DFT results

At the r²SCAN+rVV10 level, wurtzite GaN with 8.33% Zn and 8.33% Zr on the cation sublattice ((0001) film, -2% epitaxial strain, one Ga<sub>40</sub>Zn<sub>4</sub>Zr<sub>4</sub>N<sub>48</sub> SQS supercell, single-domain state) (remark: not checked against measurements) shows an elastic stiffness constant C<sub>11</sub> of 353 GPa, an elastic stiffness constant C<sub>12</sub> of 164 GPa, an elastic stiffness constant C<sub>13</sub> of 118 GPa, an elastic stiffness constant C<sub>33</sub> of 375 GPa and an elastic stiffness constant C<sub>44</sub> of 77 GPa.

According to HSE06, wurtzite ZnO with 4.17% Li and 4.17% Al on the cation sublattice (zero stress, one Zn<sub>44</sub>Li<sub>2</sub>Al<sub>2</sub>O<sub>48</sub> special quasirandom structure (SQS), single-domain) (remark: not checked against measurements) has an elastic stiffness constant C<sub>11</sub> of 207 GPa, an elastic stiffness constant C<sub>12</sub> of 114 GPa, an elastic stiffness constant C<sub>13</sub> of 98 GPa, an elastic stiffness constant C<sub>33</sub> of 210 GPa and an elastic stiffness constant C<sub>44</sub> of 43 GPa.

At the HSE06 level, wurtzite-type AlN with scandium substituted on 4.17% of the cation sites (zero stress, one Al<sub>46</sub>Sc<sub>2</sub>N<sub>48</sub> special quasirandom structure (SQS), single-domain) shows an elastic stiffness constant C<sub>11</sub> of 392 GPa, an elastic stiffness constant C<sub>12</sub> of 142 GPa, an elastic stiffness constant C<sub>13</sub> of 115 GPa, an elastic stiffness constant C<sub>33</sub> of 355 GPa and an elastic stiffness constant C<sub>44</sub> of 119 GPa.

According to r²SCAN, ZrO<sub>2</sub> (polar orthorhombic Pca2₁) doped with Ga on 6.25% of the cation sublattice and charge-balanced by vacancies on 1.56% of O sites (Zr<sub>30</sub>Ga<sub>2</sub>O<sub>63</sub> SQS (one configuration), (111) film, in-plane strain -1% biaxial, single domain, long axis labelled 1, polarization axis labelled 3 with its sense taken from the fluorite parent) (remark: not checked against measurements; the polar phase is strongly distorted) has an elastic stiffness constant C<sub>11</sub> of 314 GPa, an elastic stiffness constant C<sub>22</sub> of 391 GPa, an elastic stiffness constant C<sub>33</sub> of 400 GPa, an elastic stiffness constant C<sub>23</sub> of 136 GPa, an elastic stiffness constant C<sub>13</sub> of 108 GPa and an elastic stiffness constant C<sub>12</sub> of 128 GPa.

According to r²SCAN+rVV10, HfO<sub>2</sub> (polar orthorhombic Pca2₁) doped with Y on 6.25% of the cation sublattice and charge-balanced by vacancies on 1.56% of O sites (Hf<sub>30</sub>Y<sub>2</sub>O<sub>63</sub> SQS (one configuration), (111) film, in-plane strain +2% biaxial, single domain, long axis labelled 1, polarization axis labelled 3 with its sense taken from the fluorite parent) (remark: not checked against measurements) has an elastic stiffness constant C<sub>11</sub> of 306 GPa, an elastic stiffness constant C<sub>22</sub> of 378 GPa, an elastic stiffness constant C<sub>33</sub> of 377 GPa, an elastic stiffness constant C<sub>23</sub> of 113 GPa, an elastic stiffness constant C<sub>13</sub> of 81 GPa and an elastic stiffness constant C<sub>12</sub> of 110 GPa.

According to LDA, wurtzite-type AlN with scandium substituted on 16.7% of the cation sites (zero stress, one Al<sub>40</sub>Sc<sub>8</sub>N<sub>48</sub> special quasirandom structure (SQS), single-domain) has an elastic stiffness constant C<sub>11</sub> of 346 GPa, an elastic stiffness constant C<sub>12</sub> of 152 GPa, an elastic stiffness constant C<sub>13</sub> of 131 GPa, an elastic stiffness constant C<sub>33</sub> of 269 GPa and an elastic stiffness constant C<sub>44</sub> of 106 GPa.

At the r²SCAN+rVV10 level, Hf<sub>0.5</sub>Zr<sub>0.5</sub>O<sub>2</sub> (polar orthorhombic Pca2₁) doped with Lu on 6.25% of the cation sublattice and charge-balanced by vacancies on 1.56% of O sites (Hf<sub>15</sub>Zr<sub>15</sub>Lu<sub>2</sub>O<sub>63</sub> SQS (one configuration), (001) film, in-plane strain -2% biaxial, single domain, long axis labelled 1, polarization axis labelled 3 with its sense taken from the fluorite parent) (remark: not checked against measurements) shows an elastic stiffness constant C<sub>11</sub> of 441 GPa, an elastic stiffness constant C<sub>22</sub> of 398 GPa, an elastic stiffness constant C<sub>33</sub> of 419 GPa, an elastic stiffness constant C<sub>23</sub> of 150 GPa, an elastic stiffness constant C<sub>13</sub> of 143 GPa and an elastic stiffness constant C<sub>12</sub> of 201 GPa.

According to LDA, wurtzite GaN with 8.33% Ca and 8.33% Si on the cation sublattice ((0001) film, +2% epitaxial strain, one Ga<sub>40</sub>Ca<sub>4</sub>Si<sub>4</sub>N<sub>48</sub> SQS supercell, single-domain state) (remark: not checked against measurements) has an elastic stiffness constant C<sub>11</sub> of 290 GPa, an elastic stiffness constant C<sub>12</sub> of 105 GPa, an elastic stiffness constant C<sub>13</sub> of 100 GPa, an elastic stiffness constant C<sub>33</sub> of 309 GPa and an elastic stiffness constant C<sub>44</sub> of 88 GPa.

According to r²SCAN, Hf<sub>0.5</sub>Zr<sub>0.5</sub>O<sub>2</sub> (polar orthorhombic Pca2₁) doped with Ca on 9.38% of the cation sublattice and charge-balanced by vacancies on 4.69% of O sites (zero stress, single Zr<sub>15</sub>Hf<sub>14</sub>Ca<sub>3</sub>O<sub>61</sub> SQS, single domain, axis 1 ∥ long axis, axis 3 ∥ P (fluorite reference)) (remark: not checked against measurements; the polar phase is strongly distorted; a more distorted form of the stress-free polar phase is lower) has an elastic stiffness constant C<sub>11</sub> of 300 GPa, an elastic stiffness constant C<sub>22</sub> of 332 GPa, an elastic stiffness constant C<sub>33</sub> of 368 GPa, an elastic stiffness constant C<sub>23</sub> of 121 GPa, an elastic stiffness constant C<sub>13</sub> of 106 GPa and an elastic stiffness constant C<sub>12</sub> of 137 GPa.

At the PBEsol level, Hf<sub>0.25</sub>Zr<sub>0.75</sub>O<sub>2</sub> (polar orthorhombic Pca2₁) doped with Ba on 6.25% of the cation sublattice and charge-balanced by vacancies on 3.12% of O sites (zero stress, single Zr<sub>23</sub>Hf<sub>7</sub>Ba<sub>2</sub>O<sub>62</sub> SQS, single domain, axis 1 ∥ long axis, axis 3 ∥ P (fluorite reference)) (remark: not checked against measurements) shows an elastic stiffness constant C<sub>11</sub> of 329 GPa, an elastic stiffness constant C<sub>22</sub> of 306 GPa, an elastic stiffness constant C<sub>33</sub> of 318 GPa, an elastic stiffness constant C<sub>23</sub> of 101 GPa, an elastic stiffness constant C<sub>13</sub> of 100 GPa and an elastic stiffness constant C<sub>12</sub> of 122 GPa.

At the PBEsol level, Pca2₁ ZrO<sub>2</sub> with In on 3.12% and Nb on 3.12% of the cation sites (zero stress, single Zr<sub>30</sub>InNbO<sub>64</sub> SQS, single domain, axis 1 ∥ long axis, axis 3 ∥ P (fluorite reference)) (remark: not checked against measurements) shows an elastic stiffness constant C<sub>11</sub> of 352 GPa, an elastic stiffness constant C<sub>22</sub> of 370 GPa, an elastic stiffness constant C<sub>33</sub> of 359 GPa, an elastic stiffness constant C<sub>23</sub> of 124 GPa, an elastic stiffness constant C<sub>13</sub> of 107 GPa and an elastic stiffness constant C<sub>12</sub> of 140 GPa.

According to r²SCAN, polar orthorhombic (Pca21) ZrO2 with Ba on 6.25% of the cation sites and compensating vacancies on 3.12% of the O sites ((111) film at +2% biaxial strain, one quasi-random Zr30Ba2O62 cell, single domain, axis 1 the long one and 3 along the polarization as counted from fluorite) (remark: not checked against measurements; the polar phase is strongly distorted) has an elastic stiffness constant C<sub>11</sub> of 223 GPa, an elastic stiffness constant C<sub>22</sub> of 305 GPa, an elastic stiffness constant C<sub>33</sub> of 320 GPa, an elastic stiffness constant C<sub>23</sub> of 86 GPa, an elastic stiffness constant C<sub>13</sub> of 56 GPa and an elastic stiffness constant C<sub>12</sub> of 64 GPa.

At the PBEsol level, defective WZ Al<sub>0.83</sub>Sc<sub>0.17</sub>N ([V<sub>cation</sub>] = 4.17% of cation sites, [V_N] = 4.17% of N sites, mutually compensating) (zero stress, one Al<sub>38</sub>Sc<sub>8</sub>N<sub>46</sub> special quasirandom structure (SQS), single-domain) shows an elastic stiffness constant C<sub>11</sub> of 282 GPa, an elastic stiffness constant C<sub>12</sub> of 129 GPa, an elastic stiffness constant C<sub>13</sub> of 107 GPa, an elastic stiffness constant C<sub>33</sub> of 189 GPa and an elastic stiffness constant C<sub>44</sub> of 90 GPa.

According to r²SCAN+rVV10, wurtzite AlN with 12.5% Ca and 12.5% Sn on the cation sublattice (zero stress, one Al<sub>36</sub>Ca<sub>6</sub>Sn<sub>6</sub>N<sub>48</sub> special quasirandom structure (SQS), single-domain) (remark: not checked against measurements) has an elastic stiffness constant C<sub>11</sub> of 310 GPa, an elastic stiffness constant C<sub>12</sub> of 128 GPa, an elastic stiffness constant C<sub>13</sub> of 106 GPa, an elastic stiffness constant C<sub>33</sub> of 286 GPa and an elastic stiffness constant C<sub>44</sub> of 91 GPa.

At the HSE06 level, wurtzite Al0.67Sc0.33N with C on 2.08% of the anion sites and O on 2.08% of the anion sites (stress-free, one quasi-random Al32Sc16CN46O cell, single domain) (remark: not checked against measurements) shows an elastic stiffness constant C<sub>11</sub> of 315 GPa, an elastic stiffness constant C<sub>12</sub> of 151 GPa, an elastic stiffness constant C<sub>13</sub> of 132 GPa, an elastic stiffness constant C<sub>33</sub> of 208 GPa and an elastic stiffness constant C<sub>44</sub> of 106 GPa.

At the PBEsol level, wurtzite-type AlN with scandium substituted on 25% of the cation sites ((0001) film, -3% epitaxial strain, one Al<sub>36</sub>Sc<sub>12</sub>N<sub>48</sub> SQS supercell, single-domain state) (remark: not checked against measurements) shows an elastic stiffness constant C<sub>11</sub> of 343 GPa, an elastic stiffness constant C<sub>12</sub> of 171 GPa, an elastic stiffness constant C<sub>13</sub> of 134 GPa, an elastic stiffness constant C<sub>33</sub> of 306 GPa and an elastic stiffness constant C<sub>44</sub> of 78 GPa.